Computed values

DFT-PBE predicts that ordered Al0.25In0.5Ga0.25N [Pm] (2 + 2 superlattice) has a mean atomic volume of 13 Å^3/atom.
DFT-r2SCAN gives ordered Zn0.5Cd0.5S [Pmmm] (3 + 3 superlattice) a mean atomic volume of 18 Å^3/atom.
MACE-MPA-0 (machine-learned potential) predicts that ordered Ga1.5Al0.5NSb [Cm] has a mean atomic volume of 19 Å^3/atom.
DFT-PBEsol gives Ca4AsPO [I4mm] (3 + 3 superlattice) a mean atomic volume of 22 Å^3/atom.
DFT (LDA) predicts that ordered KSn0.5Ge0.5Sb [P3m1] (1 + 1 superlattice) has a mean atomic volume of 32 Å^3/atom.
DFT-PBE predicts that ordered MgSe0.5S0.5 [P4/mmm] (1 + 1 superlattice) has a mean atomic volume of 20 Å^3/atom.
PET-OMat-S (machine-learned potential) gives BiPd2Co2SbAs2 [Pmm2] (1 + 1 superlattice) a mean atomic volume of 18 Å^3/atom.
DFT-PBEsol predicts that ThGeTe [I4/mmm] has a mean atomic volume of 26 Å^3/atom.